Calculated properties

Calculations on CO2 adsorbed on Al-terminated Al3Ta(110) with r2SCAN+rVV10//rev-vdW-DF2 (remark: the same calculation in rev-vdW-DF2 missed its lab check on binding energies) yield a harmonic free energy of adsorption at 10 Pa (200 °C) of 0.16 eV, a harmonic free energy of adsorption at 10 Pa (300 °C) of 0.41 eV and a harmonic free energy of adsorption at 10 Pa (400 °C) of 0.65 eV.

Calculations on H2O2_ads on rhodium (111) with optB88-vdW//rev-vdW-DF2 (remark: the same calculation in rev-vdW-DF2 missed its lab check on binding energies; some starts fell apart, so it may be short-lived) yield a harmonic free energy of adsorption at 10 Pa (200 °C) of 0.44 eV, a harmonic free energy of adsorption at 10 Pa (300 °C) of 0.66 eV and a harmonic free energy of adsorption at 10 Pa (400 °C) of 0.88 eV.

With optB88-vdW//rev-vdW-DF2, we obtain for Al(CH3)ClF adsorbed on the Al/Rh-terminated RhAl(110) surface (remark: the same calculation in rev-vdW-DF2 missed its lab check on binding energies; some starts fell apart, so it may be short-lived) a harmonic free energy of adsorption at 10 Pa (200 °C) of -0.56 eV, a harmonic free energy of adsorption at 10 Pa (300 °C) of -0.29 eV and a harmonic free energy of adsorption at 10 Pa (400 °C) of -0.02 eV.

With rev-vdW-DF2, we obtain for CHCCHO_ads on copper (111) (remark: this method missed its lab check on binding energies) a harmonic free energy of adsorption at 10 Pa (200 °C) of -0.39 eV, a harmonic free energy of adsorption at 10 Pa (300 °C) of -0.11 eV and a harmonic free energy of adsorption at 10 Pa (400 °C) of 0.18 eV.

With r2SCAN+rVV10//rev-vdW-DF2, we obtain for Mo(PhEt)2 adsorbed on Mo(111) (PhEt: ethylbenzene) (remark: the same calculation in rev-vdW-DF2 missed its lab check on binding energies; some starts fell apart, so it may be short-lived) a harmonic free energy of adsorption at 10 Pa (200 °C) of -1.13 eV, a harmonic free energy of adsorption at 10 Pa (300 °C) of -0.85 eV and a harmonic free energy of adsorption at 10 Pa (400 °C) of -0.57 eV.

Calculations on a cyclo[CH2CH2CH2CH2CHCH] adsorbate on C54-structured TiSi2(111) with Si termination with rev-vdW-DF2 (remark: this method missed its lab check on binding energies) yield a harmonic free energy of adsorption at 10 Pa (200 °C) of 0.53 eV, a harmonic free energy of adsorption at 10 Pa (300 °C) of 0.80 eV and a harmonic free energy of adsorption at 10 Pa (400 °C) of 1.08 eV.

Calculations on RuCp2 adsorbed on Ru(10-11) with optB88-vdW//rev-vdW-DF2 (remark: the same calculation in rev-vdW-DF2 missed its lab check on binding energies) yield a harmonic free energy of adsorption at 10 Pa (200 °C) of -0.07 eV, a harmonic free energy of adsorption at 10 Pa (300 °C) of 0.18 eV and a harmonic free energy of adsorption at 10 Pa (400 °C) of 0.43 eV.

With rev-vdW-DF2, we obtain for CO2(ads) on Al3Ti(110) with Al termination (remark: this method missed its lab check on binding energies) a harmonic free energy of adsorption at 10 Pa (200 °C) of 0.33 eV, a harmonic free energy of adsorption at 10 Pa (300 °C) of 0.58 eV and a harmonic free energy of adsorption at 10 Pa (400 °C) of 0.82 eV.

With RPBE//rev-vdW-DF2, we obtain for SiH3Br(ads) on Mo5Si3(110) with Si termination (remark: the same calculation in rev-vdW-DF2 missed its lab check on binding energies) a harmonic free energy of adsorption at 10 Pa (200 °C) of 0.67 eV, a harmonic free energy of adsorption at 10 Pa (300 °C) of 0.92 eV and a harmonic free energy of adsorption at 10 Pa (400 °C) of 1.17 eV.

Calculations on NO adsorbed on Pt(111) with optB88-vdW//rev-vdW-DF2 (remark: the same calculation in rev-vdW-DF2 missed its lab check on binding energies) yield a harmonic free energy of adsorption at 10 Pa (200 °C) of -0.73 eV, a harmonic free energy of adsorption at 10 Pa (300 °C) of -0.48 eV and a harmonic free energy of adsorption at 10 Pa (400 °C) of -0.23 eV.

With r2SCAN+rVV10//rev-vdW-DF2, we obtain for CH3NH2(ads) on CoSi2(111) with Si termination (remark: the same calculation in rev-vdW-DF2 missed its lab check on binding energies) a harmonic free energy of adsorption at 10 Pa (200 °C) of -0.12 eV, a harmonic free energy of adsorption at 10 Pa (300 °C) of 0.12 eV and a harmonic free energy of adsorption at 10 Pa (400 °C) of 0.36 eV.

With rev-vdW-DF2, we obtain for NH3(ads) on NbSi2(10-12) with Si termination (remark: this method missed its lab check on binding energies) a harmonic free energy of adsorption at 10 Pa (200 °C) of 0.29 eV, a harmonic free energy of adsorption at 10 Pa (300 °C) of 0.51 eV and a harmonic free energy of adsorption at 10 Pa (400 °C) of 0.74 eV.